With RPBE-D3//r2SCAN+rVV10, we obtain for SiH3(NMe2) adsorbed on fluorinated rutile SnO2(110), with 4.7 terminal F and 4.7 bridging F per nm² (molecular adsorption, coverage 0.78 nm⁻²) (remark: not checked against measurements; the gap nearly closes, so it's sensitive to the cell and method; depends on the slab's thickness; at best metastable, as a reacted form is lower in r2SCAN+rVV10) an adsorption energy (negative if bound) of -1.10 eV. Calculations on I adsorbed on the Si-terminated (112) surface of tetragonal MoSi2 with 14.5 preadsorbed F atoms per nm² (periodic surface cell of 1.24 square nanometres) with RPBE//rev-vdW-DF2 (remark: the same calculation in rev-vdW-DF2 missed its lab check on clean surfaces; the surface itself rearranges; the layer rearranges into a higher form than its reference, and a lower one may exist; the layer has a lower arrangement that the search missed; may include a further rebuilding of the surface) yield an adsorption energy (negative if bound) of -0.99 eV and a change in adsorption energy from the clean surface (positive if weaker) of 1.33 eV. Calculations on Cl atom on the mixed Ni/Si-terminated NiSi(111) surface bearing 8.6 CO/nm² (periodic surface cell of 1.16 square nanometres) with rev-vdW-DF2 (remark: this method missed its lab check on clean surfaces; the surface itself rearranges; the layer rearranges into a higher form than its reference, and a lower one may exist) yield an adsorption energy (negative if bound) of -3.43 eV and a change in adsorption energy from the clean surface (positive if weaker) of 0.41 eV. With rev-vdW-DF2, we obtain for Ni(tmeda)Cl2 adsorbed on Al/Ni-terminated NiAl(110) precovered with 21.9 Ni per nm² (1.64 nm² cell, tmeda: tetramethylethylenediamine) (remark: this method missed its lab check on clean surfaces; the program warned about an electronic state; an adsorbed state may be short-lived) an adsorption energy (negative if bound) of -2.57 eV and a change in adsorption energy from the clean surface (positive if weaker) of -0.95 eV. Calculations on WF6 adsorbed on AlN(10-10) with one NH2 on each top Al and one H on each top N (molecular adsorption, coverage 1.08 nm⁻²) with r2SCAN+rVV10 (remark: not checked against measurements; at best metastable, as a reacted form is lower in r2SCAN+rVV10; a bond of the surface opens) yield an adsorption energy (negative if bound) of -1.36 eV. With r2SCAN+rVV10, we obtain for C2H4(ads) on freestanding ML-WSe2 (molecular adsorption, coverage 0.66 nm⁻²) (remark: not checked against measurements) an adsorption energy (negative if bound) of -0.19 eV. With r2SCAN+rVV10//rev-vdW-DF2, we obtain for Al(CH3CH(CH2)CH3)2F on an Al-terminated D0₂₃-ZrAl3(110) slab (remark: the same calculation in rev-vdW-DF2 missed its lab check; some starts fell apart, so it may be short-lived) an adsorption energy (negative if bound) of -1.98 eV and a formation energy (against Al(s), CH4(g), HF(g) and H2(g)) of 2.44 eV. Calculations on NbCl5 adsorbed on Nb-precovered (16.9 nm⁻²) Si-terminated NbSi2(10-12) (periodic surface cell of 1.53 square nanometres) with r2SCAN+rVV10//rev-vdW-DF2 (remark: the same calculation in rev-vdW-DF2 missed its lab check on clean surfaces; the surface itself rearranges; the layer rearranges into a lower form than its reference; an adsorbed state may be short-lived; it may split as it lands; the layer is metastable) yield an adsorption energy (negative if bound) of -7.20 eV. With RPBE//rev-vdW-DF2, we obtain for chd adsorbed on Mo(110) precovered with 8.0 Cl per nm² (1.12 nm² cell, chd: 1,3-cyclohexadiene) (remark: the same calculation in rev-vdW-DF2 missed its lab check on clean surfaces) an adsorption energy (negative if bound) of 0.23 eV. Calculations on HCOOH/fluorinated β-Ga2O3(010) (F_t 2.9 nm⁻², F_br 8.7 nm⁻²) (molecular adsorption, coverage 0.73 nm⁻²) with HSE06-D3//r2SCAN+rVV10 (remark: not checked against measurements; the surface is metastable, as it has a lower form) yield an adsorption energy (negative if bound) of -1.51 eV. With RPBE-D3//r2SCAN+rVV10, we obtain for CO2 on GaN(0001) with the top Ga atoms 75% NH2- and 25% NH3-covered (molecular adsorption, coverage 0.95 nm⁻²) (remark: not checked against measurements; the slab has an unscreened polarization field; at best metastable, as a reacted form is lower in r2SCAN+rVV10) an adsorption energy (negative if bound) of -0.20 eV. With HSE06-D3//r2SCAN+rVV10, we obtain for ClF3 on β-Si3N4(0001) with surface coverages of 6.0 OH/nm² and 6.0 NH/nm² (molecular adsorption, coverage 0.67 nm⁻²) (remark: not checked against measurements; the surface is metastable, as it has a lower form; at best metastable, as a reacted form is lower in r2SCAN+rVV10) an adsorption energy (negative if bound) of -0.43 eV. Calculations on the I adatom on Co/Si-terminated CoSi(100) at an initial Cl coverage of 8.5 nm⁻² (periodic surface cell of 1.17 square nanometres) with RPBE//rev-vdW-DF2 (remark: the same calculation in rev-vdW-DF2 missed its lab check on clean surfaces; the surface itself rearranges; the layer rearranges into a higher form than its reference, and a lower one may exist) yield an adsorption energy (negative if bound) of 0.00 eV and a change in adsorption energy from the clean surface (positive if weaker) of 2.19 eV. Calculations on AlH3 adsorbed on the Al/Cu-terminated (101) surface of θ-CuAl2 with rev-vdW-DF2 (remark: this method missed its lab check) yield an adsorption energy (negative if bound) of -1.60 eV and a formation energy (against Al(s) and H2(g)) of -0.21 eV. With optB88-vdW//rev-vdW-DF2, we obtain for PF3 adsorbed on the Ru/Si-terminated (110) facet of RuSi with CsCl-type structure at an P precoverage of 6.2 per nm² (periodic surface cell of 0.97 square nanometres) (remark: the same calculation in rev-vdW-DF2 missed its lab check on clean surfaces) an adsorption energy (negative if bound) of -0.79 eV and a change in adsorption energy from the clean surface (positive if weaker) of 0.74 eV. Calculations on InMe3 adsorbed on bare α-Al2O3(1-102) (coverage 0.82 per nm², intact) with RPBE-D3//r2SCAN+rVV10 (remark: not checked against measurements) yield an adsorption energy (negative if bound) of -1.40 eV.